* BAs (space group Fmm2, no. 42), nanosheet, 2 layers: DFT-PBE (remark: doubtful: the cell's symmetry or starting geometry may have kept it from a lower structure) electron affinity χ 4.30 eV